Simulation summary

crystal; case; functional; remark; result
second transition state in the aqueous cleavage of the Si-B bond of Si(OH)3-BH3⁻ (a cluster model of boron-doped silicon) by water; "3 further explicit waters, in pure water, direct path with no adduct; at this point: 2 H transfers"; B3LYP-D4/C-PCM; -; "Si-B distance (bond to the leaving group) 2.206 Å; magnitude of the imaginary frequency 896 cm-1"
aqueous SiH2(OH)-BH3⁻; before any attack on the bond shown by the dash; B3LYP-D4/C-PCM; continuum solvation is poor at so high a charge; Si-B distance (bond to the leaving group) 1.992 Å
aqueous Si(OH)3-BH3⁻; before any attack on the bond shown by the dash; B3LYP-D4/C-PCM; -; Si-B distance (bond to the leaving group) 1.974 Å
first transition state in the aqueous cleavage of the Si-B bond of SiH2(OH)-BH3⁻ (a cluster model of boron-doped silicon) by water; "3 further explicit waters, in pure water, direct path with no adduct; at this point: H transfer"; B3LYP-D4/C-PCM; -; "Si-B distance (bond to the leaving group) 2.016 Å; magnitude of the imaginary frequency 518 cm-1"
transition state in the aqueous oxidation of the Si-B bond of SiH2(OH)-BH3⁻ (a cluster model of boron-doped silicon) by HO2⁻; "3 further explicit waters, etchant at 1 mol/L, one-step oxidation; at this point: Si-O forms, B-O forms, Si-B breaks, O-O breaks and H transfer"; B3LYP-D4/C-PCM; continuum solvation is poor at so high a charge; "Si-B distance (bond to the leaving group) 2.090 Å; magnitude of the imaginary frequency 544 cm-1; Si-O distance (forming bond) 1.836 Å; angle between the forming bond and the bond to the leaving group 81 degrees"
second transition state in the aqueous cleavage of the Si-B bond of Si(OH)3-BH3⁻ (a cluster model of boron-doped silicon) by OH⁻; "3 further explicit waters, etchant at 1 mol/L, dissociative path; at this point: Si-O forms"; B3LYP-D4/C-PCM; continuum solvation is poor at so high a charge; "Si-B distance (bond to the leaving group) 2.926 Å; magnitude of the imaginary frequency 182 cm-1; Si-O distance (forming bond) 2.473 Å; angle between the forming bond and the bond to the leaving group 160 degrees"